Calculated properties

formula & functional & result \\
\hline
Σ7(123) Cu GB whose interstitial site 2 is occupied by O & r²SCAN & energy of segregation per defect -0.91 eV; grain boundary formation energy 0.35 J/m2; GB expansion eGB 0.573 Å \\
Σ9(221) Ir grain boundary with the atom at the expanded site removed & r2SCAN (our DFT code, on a learned potential's structure, grain ang: 15, mesh ang: 45, relaxed ang: 11) & energy of segregation per defect -1.47 eV; grain boundary formation energy 1.50 J/m2 \\
a Σ5(210) grain boundary in Ir with Cl for its roomy atom & r2SCAN (our DFT code, on a learned potential's structure, mesh ang: 24, spin orbit: True) & energy of segregation per defect -2.20 eV \\
Cu Σ3(111) grain boundary with a vacancy at the loose site and substitutional S at the tight site (3-fold supercell) & r²SCAN & energy of segregation per defect -0.229 eV; grain boundary formation energy 0.722 J/m2; GB expansion eGB 1.43 Å; specific resistance γR 1.138 fΩ m² \\
Σ13(510) boundary of Mo with C segregated to both interstitial position 1 and the compact substitutional site & r2SCAN (VASP, on a learned potential's structure, cutoff ev: 450, mesh ang: 32, semicore: True) & energy of segregation per defect -1.51 eV; grain boundary formation energy 0.0600 J/m2 \\
(21-30) ruthenium grain boundary with oxygen atoms occupying interstices 1 and 2 & r²SCAN & energy of segregation per defect -2.09 eV; grain boundary formation energy -0.32 J/m2; GB expansion eGB 0.560 Å; specific resistance γR 0.748 fΩ m² \\
Σ5(310) Cu grain boundary with O at interstitial site 1 and S at the loose substitutional site & r²SCAN & energy of segregation per defect -1.24 eV; grain boundary formation energy -0.99 J/m2; GB expansion eGB 1.77 Å \\
Ru grain boundary on (10-11) with interstitial hole 2 occupied by S & r²SCAN & energy of segregation per defect -1.29 eV; grain boundary formation energy -1.00 J/m2; GB expansion eGB 1.09 Å; specific resistance γR 0.673 fΩ m² \\
Rh Σ11(332) GB (configuration 2, 2× supercell) with interstitial S at site 1 & r2SCAN (VASP, on a learned potential's structure, cutoff ev: 450, mesh ang: 32, semicore: True) & energy of segregation per defect -2.63 eV \\
Ru grain boundary on (10-11) with interstitial hole 1 occupied by C & r2SCAN (VASP, on a learned potential's structure, cutoff ev: 450, mesh ang: 32, semicore: True) & energy of segregation per defect -0.65 eV \\
Σ19(116) boundary in tungsten with chlorine replacing the host atom at the spacious site & r²SCAN & energy of segregation per defect -3.31 eV; GB expansion eGB 0.985 Å \\
a Σ11(113) grain boundary in Co with H in hole 1 & r²SCAN & energy of segregation per defect -0.1 eV; grain boundary formation energy 0.4 J/m2; GB expansion eGB 0.153 Å; specific resistance γR 0.49 fΩ m² \\
Σ = 11 (332) CSL boundary in copper with C inserted in void 1 and O in place of the loosely packed Cu atom & HSE06 (our DFT code, on a learned potential's structure, coarse mesh) & energy of segregation per defect -1.03 eV \\
a Σ3(112) grain boundary in Mo with O in hole 2, in a 3-fold cell & LDA (Quantum ESPRESSO, on a learned potential's structure, mesh ang: 32) & energy of segregation per defect -1.50 eV; grain boundary formation energy -0.0400 J/m2 \\
Mo Σ5(210) GB with S inserted into cavity 2 & PET-MAD (a learned potential) & energy of segregation per defect -2.39 eV; grain boundary formation energy 0.23 J/m2; GB expansion eGB 0.607 Å \\
Σ7(123) Cu GB whose interstitial site 2 is occupied by C & r²SCAN & energy of segregation per defect -0.81 eV; grain boundary formation energy 0.42 J/m2; GB expansion eGB 0.395 Å; specific resistance γR 0.541 fΩ m² \\
Σ19(116) grain boundary in Cu with O in hole 2 and C in hole 3 and S for its roomy atom & r²SCAN & energy of segregation per defect -0.48 eV; grain boundary formation energy 0.22 J/m2; GB expansion eGB 0.975 Å; specific resistance γR 0.821 fΩ m² \\
Σ = 11 (332) CSL boundary in tungsten with O inserted in void 3 and H in place of the loosely packed W atom & r²SCAN & energy of segregation per defect -1.57 eV; grain boundary formation energy 0.42 J/m2; GB expansion eGB 1.12 Å; specific resistance γR 2.091 fΩ m² \\
a Σ19(331) grain boundary in Rh with F for its roomy atom & r2SCAN (our DFT code, on a learned potential's structure, mesh ang: 32) & energy of segregation per defect -2.44 eV; grain boundary formation energy -1.21 J/m2 \\
Mo Σ11(332) GB with O substituted at its most open site and S at its most compressed site & HSE06 (our DFT code, on a learned potential's structure, coarse mesh) & energy of segregation per defect -1.72 eV \\
Σ13(134) GB in Mo with O_i (site 3) + C_Mo (roomy site) + vacancy (tight site) & PET-MAD (a learned potential, grain ang: 13, relaxed ang: 8) & energy of segregation per defect -1.40 eV; grain boundary formation energy 0.76 J/m2; GB expansion eGB 1.14 Å \\
Mo Σ27(552) GB with interstitial C at site 2 and S substituting for Mo at the compressed site & r2SCAN (VASP, on a learned potential's structure, grain ang: 15, mesh ang: 32, relaxed ang: 10) & energy of segregation per defect -2.37 eV \\
Σ9(114) grain boundary in Mo, second form, with its roomy atom taken out and its tight atom taken out & LDA (VASP, on a learned potential's structure, mesh ang: 32) & energy of segregation per defect -3.00 eV; grain boundary formation energy 2.173 J/m2 \\
a Σ27(115) grain boundary in Co with Si for its tight atom & r2SCAN (our DFT code, mesh ang: 32) & energy of segregation per defect -0.3 eV; grain boundary formation energy 0.91 J/m2 \\